formula  symmetry  method  bare plasma frequency ωpl [eV]  square root of the mean-square Fermi velocity [×10⁵ m/s]  λ × ρ0 [×10⁻¹⁶ Ω m²]  ωp,min [eV]  maximum plasma frequency [eV]  best-axis ρλ [×10⁻¹⁶ Ω m²]
rhombohedral Na2AuZn3  R-3m  r²SCAN  6.52  8.32  10.6  6.34  6.60  10.3
trigonal ordered Sr0.5Ca0.5CdPb  P3m1  r²SCAN  1.19  4.09  153  0.87  1.32  128